DFT results

1. gas-phase reaction HfH(NMe2)3 → Hf(NMe2)3 + H: PBE0-D3(BJ) (remark: not checked against measurements) bond dissociation enthalpy at 298 K 332.0 kJ/mol, reaction entropy at 298 K and 1 bar 117 J/(mol K)
2. unimolecular decomposition of TaFCl(g) to TaF(g) and Cl(g): B2GP-PLYP-D3(BJ)//ωB97X-D3(BJ) (remark: not checked against measurements; a ground state's spin is unsure; spin-contaminated) bond dissociation energy at 0 K 5.05 eV
3. amorphous multicomponent oxide with In, Ga and Zn cations in a mole ratio of 2:3:1, Ga atom (bonded to 4 O; 3.98 Å from the defect) at interstitial H (charge -1; as H on metal; nearest metals Ga at 1.8 Å, In at 2.0 Å, Ga at 2.8 Å, Ga at 3.0 Å and Ga at 3.2 Å): HSE06 on r2SCAN geometries (remark: such values missed their lab check; a learned potential made the glass; usually not the lowest form at this charge) quadrupole coupling C_Q of ⁷¹Ga -29.8 MHz
4. bare Si(100), with buckled dimers (p(2×2)), N atom (in H8NSi3; bonded to 3 Si) of reacted trisilylamine (split into H8NSi3 (on Si) and H (on Si)), coverage 0.85 per nm²: r2SCAN+rVV10 (remark: other products may be lower) shortest bond length N-Si 1.70 Å, longest bond length N-Si 1.76 Å, height above the adsorbate-free surface's top heavy atom 2.5 Å
5. amorphous multicomponent oxide with In, Ga and Zn cations in a mole ratio of 1:3:2, O atom (bonded to 2 Ga and 1 Zn; 3.20 Å from the defect) at an O vacancy holding one H (charge -1; as H on metal; the missing O was bonded to 1 In, 1 Ga and 1 Zn; nearest metals Zn at 1.8 Å, In at 2.3 Å, Ga at 2.8 Å, Zn at 3.2 Å and Ga at 3.5 Å): r²SCAN (remark: such values missed their lab check; a learned potential made the glass; metals trap two of the electrons, and in HSE06 such forms are almost never as stable as charge +1; includes a lasting rearrangement of the glass) quadrupole coupling C_Q of ¹⁷O 5.40 MHz, field-gradient asymmetry η 0.31
6. Ti(OEt)4 adsorbed on hydroxylated α-Al2O3(0001), with 15.3 bridging OH per nm², coverage 0.73 per nm², intact: RPBE-D3//r2SCAN+rVV10 (remark: not checked against measurements; counts from the monomer, though the vapour can be largely dimers) adsorption energy (negative if bound) -1.53 eV
7. amorphous InGaZnO<sub>4</sub> quenched at 270 K/ps, Zn atom (bonded to 4 O; 2.81 Å from the defect) at an O vacancy holding one H (charge +1; as H on metal; the missing O was bonded to 2 In and 2 Zn; nearest metals In at 1.9 Å, In at 2.4 Å, Zn at 2.8 Å, Zn at 2.8 Å and Zn at 3.0 Å): LAK on r2SCAN geometries (remark: such values missed their lab check; a learned potential made the glass) quadrupole coupling C_Q of ⁶⁷Zn 19.3 MHz
8. F atom adsorbed on bare Cu<sub>2</sub>O(111), coverage 0.81 per nm²: r2SCAN+rVV10 (remark: not checked against measurements; the gap nearly closes, so it's sensitive to the cell and method; distant slab atoms move, so it may depend on the cell's size; the surface is metastable, as it has a lower form) adsorption energy (negative if bound) -4.07 eV, adsorption energy (against half a free F2 molecule) -3.20 eV
9. amorphous SiO<sub>2</sub> with 4.1×10¹⁴ OH/cm², reaction O-H* + MoF6 → O-MoF5* + HF at a full inhibitor layer of (dimethylamino)trimethylsilane (bound by SiMe3(NMe2) + H* → SiC3H9* + C2H7N; 2.8 per nm²), less one molecule per cell,, 1.45 nm² cell, gas at 10 Pa: transition-state theory on HSE06-D3(BJ)//r2SCAN+rVV10 (remark: not checked against measurements; one patch of a glass that a learned potential made; the slab has a lower form; with estimated vibrations) Arrhenius activation energy of the reaction from the adsorbed state (400 °C) 1.05 eV, log10 of the rate constant of the reaction from the adsorbed state in s⁻¹ (400 °C) 3.4, log10 of the reverse rate constant in s⁻¹ (400 °C) 6.2, log10 of the reaction probability per collision (400 °C) -9.7
10. gaseous Co(CO)2(NO), name: dicarbonyl(nitrosyl)cobalt: B2GP-PLYP-D3(BJ)//ωB97X-D3(BJ) (remark: not a one-electron transition, so may not be a spectrum's first strong band) vertical ionization energy 7.68 eV
11. β-Si<sub>3</sub>N<sub>4</sub>(0001) (6.0 NH<sub>2</sub> nm⁻², 6.0 NH nm⁻²) covered with 4.0 nm⁻² of adsorbed HF, 1.50 nm² cell: r2SCAN+rVV10 (remark: from a provisional projection) mean ICOHP of the intact back bonds to N before the modification (surface Si bonded to 1 F of the added atoms) -8.21 eV, mean ICOHP of the intact back bonds to N after the modification (surface Si bonded to 1 F of the added atoms) -8.47 eV
12. reaction MoO<sub>3</sub>(g) + e⁻ → MoO<sub>2</sub>⁻(g) + O(g): ωB97M-V//ωB97X-D3(BJ) (remark: not checked against measurements) thermochemical threshold energy at 0 K 3.61 eV
13. H/Ru(0001) (1 ML, fcc hollow), surface Ru atom (bonded to 2 H and 9 Ru, and to N of the adsorbate; level with the adsorbate-free surface's top heavy atom; one of 2 alike) beside intact adsorbed NO, coverage 0.99 per nm²: r2SCAN on r2SCAN+rVV10 geometries (remark: a bond of the surface opens) Bader charge of Ru (ground state) 0.27 e, Bader charge of Ru (with the core hole, counting its charge) -0.05 e
14. B in bcc W (at the Σ7 (321)[-111] STGB), interstitial, 2.66 solute atoms per nm²: r²SCAN (remark: the solute changed the boundary's structure) shortest B-W distance 2.20 Å, Bader charge of the B solute -1.09 e, expansion normal to the boundary, relative to the clean one 0.11 Å
15. gaseous ZnMe(OSiMe3), name: methyl(trimethylsiloxo)zinc: ωB97M-V//ωB97X-D3(BJ) (remark: not checked against measurements; the ion is at best metastable) adiabatic electron affinity -0.07 eV, anion vertical detachment energy 1.08 eV
16. 2H-WS2 (space group P63/mmc), Br on S's site: r2SCAN+rVV10 unpaired electrons (charge +1) 0.0, unpaired electrons (charge 0) 1, local moment on the Br atom (charge 0, in its PAW sphere) 0.07 μB